{"formula": "gaseous HfH4⁻", "case": "doublet, anion of: hafnium tetrahydride", "xc": "ωB97X-D3(BJ)", "center-to-ligand Hf-H separation [angstrom]": 1.943, "smallest hydrogen–hafnium–hydrogen angle [deg]": 102, "∠(H–Hf–H)_max [deg]": 126}
{"formula": "gaseous HfH", "xc": "PBE0-D3(BJ)", "remark": "spin-orbit coupling is treated only roughly", "distance from the central Hf to the ligand H atom [angstrom]": 1.816, "intrinsic atomic orbital charge on the central Hf [e]": 0.33, "QTAIM charge on the central Hf [e]": 0.56}